HSE03 run on orthorhombic Ag3PSe4 in No. 31 finished: calculated electronic band gap = 1.25 eV
DFT-PBEsol run on (110) L10 NiCo surface, slab thickness = 8.6 Å finished: electronic DOS in a window of about ±0.2 eV centered on the Fermi energy = 1.329 states/eV per atom, spin polarization ratio near the Fermi energy = -75.74 %, maximum spin magnetic moment on a single atom = 1.868 μ_B
DFT (r2SCAN) run on (010) orthorhombic HPbOI surface in No. 62, slab thickness = 8.3 Å finished: ionisation energy = 5.57 eV
hybrid DFT (HSE06) run on BaSrCdPBi in Cmc21, (110) surface, 13.3 Å film finished: calculated electronic band gap = 0.95 eV
mBEEF run on monoclinic GaIn3Sb4 in No. 5, Te_{Sb} defect (site 1 of 2), 1/12 substitution finished: electronic DOS in a window of about ±0.4 eV centered on the Fermi energy = 0.417 states/eV per atom
TASK run on tetragonal RhTa6Sb in No. 115 finished: electronic DOS in a window of about ±0.4 eV centered on the Fermi energy = 0.637 states/eV per atom
DFT (r2SCAN) run on (100) stannite HgCu2SiTe4 surface, slab thickness = 9.1 Å finished: electron affinity χ = 4.84 eV
BEEF-vdW run on (100) tetragonal Ru2SrSiP surface in No. 107, slab thickness = 4.1 Å finished: electronic DOS in a window of about ±0.2 eV centered on the Fermi energy = 0.702 states/eV per atom